Formula & Case & Theory & Remark & Energy relative to the bulk rutile (P42/mnm) phase [meV per cation] & Energy of the crystal that it was cut from relative to the bulk rutile (P42/mnm) phase [meV per cation] \\
\hline
6-cation-layer free-standing (001) slab of α-PbO₂-structured TiO₂ (Pbcn) & hkl relative to a 4.5 Å × 5.5 Å × 4.9 Å cell, unpassivated & PBEsol on r²SCAN+rVV10 geometries & not checked against measurements; these methods wrongly put other TiO2 phases below rutile & 287.1 & -23.0 \\